Computed values

According to r2SCAN+rVV10, tetragonal PbClF(001) on cubic SrZrO3(100), fit 3 has a work of interfacial separation of 0.582 J m⁻², a minimum atom–atom distance between film and substrate of 2.15 Å and an interface dipole (ID) of 1.66 eV. According to r2SCAN+rVV10 with HSE06 band edges, the rhombohedral AlF3(10-14)/tetragonal CuInSe2(110) heterojunction has a band offset VBM(AlF3) − VBM(CuInSe2) of -6.91 eV and a band offset CBM(AlF3) − CBM(CuInSe2) of 3.09 eV. At the DFT-HSE06 level, hexagonal SrNiO3 in P63/mmc shows a computed lowest direct bandgap of 3.21 eV. At the DFT-r2SCAN level, ordered Hf0.875Zr0.125O2 in P-42m, No. 111 shows a lattice mismatch strain on Ge(001) (best symmetry-preserving match) of 0.4 %, a smallest commensurate supercell area on Ge(001) with at most 2% strain of 32 Å², a lattice mismatch strain with Ge(001) for the best simple match that retains symmetry of 0.4 % and an ε_misfit on Ge(001) (best simple lattice match) of 0.4 %.